formula; space group; case; theory; remark; surface energy σ [J/m²]
L12 Pt3In (3 1 1); -; 4.8 Å slab; MACE-MPA-0 (machine-learned potential); -; 1.49
Cs3K2AuAs2; R-3m; (11-20) surface, 6.0 Å film; r2SCAN meta-GGA; -; 0.23
trigonal YGa3Al2 (11-20); P-3m1, #164; 6.8 Å slab; vdW-DF-C09; doubtful: it includes the strain energy of another functional's geometry; 1.19
Fe2Si; P-62m; (10-10) surface, 5.6 Å film; HSE06 hybrid DFT; doubtful: it includes the strain energy of another functional's geometry; 1.82
marrite (AgPbAsS3); -; (0 0 1) face, 10.9 Å slab; HSE06 hybrid DFT; -; 0.22
rhombohedral IrRhNi2Al4 (11-20); R-3m, #166; 10.4 Å slab; r2SCAN meta-GGA; -; 1.65
cubic ZrNbMn2 (1 1 0); Fm-3m, #225; 8.7 Å slab; DFT-LDA; doubtful: it includes the strain energy of another functional's geometry; 3.52
orthorhombic Co3Si (0 0 1); Cmcm, #63; 3.6 Å slab; HSE06 hybrid DFT; doubtful: it includes the strain energy of another functional's geometry; 1.32